DFT results

Within BEEF-vdW, HfZr3O8 (P1, #1) is found to have a mixing enthalpy with respect to P21/c HfO2 and P21/c ZrO2 of 0.683 meV atom⁻¹.